Crystal, Symmetry, System, Method, Workfunction [eV]
ZnPt2RhSc4, "R-3m, rhombohedral", "(10-10)-oriented surface, 6.6 Å film", HSE06 hybrid DFT, 3.33